Calculated properties

Compound  Space group  Case  Theory  Remark  Result
clean Mo(110)  -  full inhibitor layer of 1-hexyne (bound by BuCCH → C6H9* + ½ H2), 1.54 nm² periodic slab, molecular surface concentration 5.9 nm⁻²  RPBE//r²SCAN+rVV10  r2SCAN+rVV10 missed its lab check on layers' densities and losses  mean per-molecule reaction energy (ΔE) -1.54 eV; reaction energy of putting back the most weakly held molecule 0.35 eV
alpha-quartz SiO2  P3221  Ge on Si's site next to interstitial O, charge -1, spin 1/2, about C1 symmetry, nucleus: Si with 5 O at 1.64 to 1.79 Å, 1.7 Å from the atom with the most spin  PBEsol on HSE06 geometries  the isotropic part lacks core polarization  isotropic ²⁹Si hyperfine parameter A_iso 34.6 MHz; axial spin-dipolar term b of the ²⁹Si A-tensor (A∥ = a_iso + 2b) -1.11 MHz
MgO  Fm-3m  Sn on Mg's site, in the growth that favours it most, with chemical potentials relative to the elements of 0 eV for Sn and -3.1 eV for Mg  r²SCAN with HSE06 band edges  an unsure finite-size correction; not checked against measurements  defect formation energy at the valence band maximum (q = +2) -4.91 eV; ΔH_f (E_F = E_VBM + E_g/2) 1.62 eV
H-terminated Si(001)-(2×1) apart from the reaction site, with one subsurface C atom directly below the reaction site  -  reaction Ge2H6(g) → GeH3* + GeH3* (dissociative adsorption) at the two atoms of one dimer (bare Si and bare Si), 2.36 nm² slab cell  transition-state theory on rev-vdW-DF2//r²SCAN+rVV10  r2SCAN+rVV10 missed its lab check on barriers; a lower path may exist  log10 of the reaction rate per free site in s⁻¹ from the gas at 1 Torr and 400 °C -1.5; log10 of the reaction rate per free site in s⁻¹ from the gas at 1 Torr and 600 °C -0.8; log10 of the reaction rate per free site in s⁻¹ from the gas at 1 Torr and 800 °C -0.3; log10 of the reaction rate per free site in s⁻¹ from the gas at 1 Torr and 1000 °C 0.0; log10 of the surface reaction rate constant in s⁻¹, starting from the adsorbed state, at 400 °C 5.8; log10 of the surface reaction rate constant in s⁻¹, starting from the adsorbed state, at 600 °C 7.2
alpha-aluminum(III) oxide  -  interstitial silver (Ag_i) diffusion, path: the lowest for long-range travel within one plane, charge +1  PBEsol  not checked against measurements  activation barrier for hopping 1.19 eV
amorphous In-Ga oxide (In:Ga = 1:5)  -  Ga atom (bonded to 5 O; to 6 O without the defect; 2.33 Å from the defect) at an O vacancy holding one H (charge +1; as H on metal; the missing O was bonded to 1 In and 2 Ga; nearest metals Ga at 1.8 Å, In at 2.2 Å, Ga at 2.3 Å, Ga at 3.4 Å and Ga at 3.7 Å)  HSE06 on r²SCAN geometries  such values missed their lab check; a learned potential made the glass  ⁷¹Ga quadrupole coupling C_Q (eQV_zz/h) 24.1 MHz
amorphous InGaZnO4  -  In atom (neighbours O at 2.15, 2.16, 2.20, 2.21, 2.26 and 2.35 Å; nearest metal Zn at 3.16 Å; 5.27 Å from the defect) at an O vacancy (charge +1; the missing O was bonded to 2 In and 2 Zn; nearest metals Zn at 1.9 Å, In at 2.1 Å, In at 2.4 Å, Ga at 3.0 Å and Zn at 3.4 Å)  HSE06 on r²SCAN geometries  not checked against measurements; a learned potential made the glass; it may ionize in a larger cell; this method's Ga and In couplings were 30 to 70% too small in two measured radicals; the isotropic part lacks core polarization; this form is never the stable one in HSE06  isotropic ¹¹⁵In HFCC 77.2 MHz; ¹¹⁵In HFCC (smallest-magnitude principal component) 76.4 MHz; ¹¹⁵In HFCC (intermediate-magnitude principal component) 76.5 MHz; ¹¹⁵In HFCC (largest-magnitude principal component) 78.7 MHz
diamond cubic elemental silicon  Fd-3m, cubic  molybdenum interstitial, neutral charge state  HSE06  from a small supercell, whose images affect the defect strongly  interatomic separation r(Mo-Si) for the 4 Si atoms closest to Mo 2.43 Å; spring constant along the Mo–Si axis for each of the 4 nearest Si atoms 5.6 eV/Å²; interatomic distance r between Mo and its 5th–10th closest Si atoms 2.74 Å; radial spring constant between molybdenum and the 5th to 10th closest silicon atoms 3.0 eV/Å²
cyclo[CH2CH2CH2CH2CH2CH]* on Ru(10-11)  -  -  rev-vdW-DF2  this method missed its lab check  formation energy relative to CH4(g) and H2(g) 3.42 eV
single Ru atom on freestanding pristine monolayer 1T-HfS2  -  -  RPBE on r²SCAN+rVV10 geometries  not checked against measurements; assumes that the spin changes freely  E_b for penetration through the sheet, from the landing site 2.28 eV
sinoite (disilicon dinitride oxide)  -  zinc-on-silicon substitution, charge -1, spin 1/2, about C1 symmetry, nucleus: N with 2 Si at 1.65 to 1.67 Å and 1 Zn at 1.93 Å, 3.02 Å from the atom with the most spin  r²SCAN on HSE06 geometries  -  ¹⁴N quadrupole coupling constant e²qQ/h -1.75 MHz; Voronoi spin population of the atom 0.080 electrons
CaCu5-type SrCu5  P6/mmm  -  HSE06  not checked against measurements  S_F, summed over both spins 28.4 Å⁻²; mean Fermi velocity v_F 9.46 ×10⁵ m/s; N(E_F) 0.353 states/(eV atom)
clean TiN(100) surface  -  reaction [C4H10O3P]* + Ru(chd)(CO)3 → [C4H10O3P]Ru(chd)(CO)2* + CO (Ru(chd)(CO)3 = tricarbonyl(1,3-cyclohexadiene)ruthenium) at a full inhibitor layer of butylphosphonic acid (bound by BuPO3H2 → PC4H10O3* + ½ H2; 5.6 per nm²), A = 1.78 nm², P = 10 Pa  transition-state theory on rev-vdW-DF2//r²SCAN+rVV10  not checked against measurements; from a constrained structure, not a true saddle; its electronic state is in doubt; with estimated vibrations  Arrhenius parameter E_a for the rate constant from the adsorbed state at 250 °C 8.33 eV; log10 of the first-order rate constant for reaction of the adsorbed species, in s⁻¹, at 250 °C -68.9
Cu at the Σ7 (321)[-111] symmetric tilt grain boundary in fcc Al  -  substituting for Al 2.0 Å from the boundary plane, one solute atom per 1.19 nm²  r²SCAN  this method missed its lab check  segregation energy from substitutional solution in bulk aluminum (negative when the solute is bound) -0.12 eV
substitutional Sb at a lattice site 2.2 Å below the stepped Ir(211) surface  -  -  BEEF-vdW on rescaled rev-vdW-DF2 geometries  the same calculation in rev-vdW-DF2 missed its lab check on pure metals  substitution energy of Sb for Ir (Sb referenced to gas-phase SbH3 minus 3/2 H2, Ir to solid Ir) -0.48 eV; segregation energy relative to the equivalent site 4.6 Å below the surface (negative if this site is favored) -0.41 eV
CH2C(O)CHC(CH)O* + O* → CH2C(O)CHC(C)O* + OH* on Co(0001)  -  -  rev-vdW-DF2  not checked against measurements  reaction energy at infinite separation of the adsorbed species 0.38 eV